DFT results

| crystal | space group | functional | remark | formation energy [eV/atom] |
|---|---|---|---|---|
| Pt$_3$Cu$_4$Sn | C2/m, #12 | r2SCAN | - | -0.21 |
| CoNiAl$_2$ | Pmma, #51 | RPA@r2SCAN | - | -0.54 |
| Mn8P2Sb5As | Cm | PBEsol | - | -0.12 |
| Mg$_4$Pb$_4$Te$_3$SSe$_4$ | P1, #1 | PET-OMat-S (machine-learned potential) | - | -0.75 |
| Pt4AgPdSi2 | Cm | HSE06 | - | -0.54 |
| BaAs | P-6m2 | RPA@r2SCAN | - | -1.21 |
| Cd$_2$Al$_2$Se$_3$Te$_2$ | P$\bar{3}$m1, #164 | rev-vdW-DF2 | - | -0.54 |
| Ti$_2$PdNiGa$_4$ | Amm2, #38 | PBEsol | - | -0.51 |
| Sb$_4$TeSe$_3$Br$_4$ | P3m1, #156 | LDA | - | -0.55 |
| Hg$_4$SnSe$_2$Te$_3$ | R$\bar{3}$m, #166 | PBEsol | - | -0.16 |
| PtNi$_2$Si$_6$ | I4/mmm, #139 | MACE-MPA-0 (machine-learned potential) | - | -0.35 |
| Sc$_3$FeO$_6$ | R$\bar{3}$, #148 | r2SCAN | not the ground state | -3.30 |
| In4BN2As3 | R3m | PBEsol | - | 0.09 |
| PbNbS$_3$ | Pm$\bar{3}$m, #221 | PBEsol | - | -0.63 |
| HgBe$_2$S$_2$Te | P3m1, #156 | PET-OMAD-S (machine-learned potential) | - | -0.49 |
| Ta4NbGa3 | I4/mmm | SG4 | - | -0.18 |
| Pb$_3$Cd$_2$S$_5$ | R$\bar{3}$m, #166 | HSE06 | - | -0.56 |
| MnFeGe2 | P4/mmm | PET-OMat-S (machine-learned potential) | - | 0.03 |
| Al$_5$N$_2$PAs$_2$ | Imm2, #44 | SCAN+rVV10 | doubtful: it includes the strain energy of another functional's geometry | -0.78 |
| Ca2FeCuO4 | Cmmm | PBEsol | - | -2.00 |
| BaCaSnBiO6 | F-43m | HSE06 | doubtful: it includes the strain energy of another functional's geometry | -1.91 |
| LuPt7 | Fm-3m | PET-OMAD-S (machine-learned potential) | - | -0.43 |
| Ti4TaGe5 | P4/mmm | r2SCAN | - | -0.32 |
| ordered In$_{0.875}$Al$_{0.125}$N | Amm2, #38 | LDA | doubtful: it includes the strain energy of another functional's geometry | -0.37 |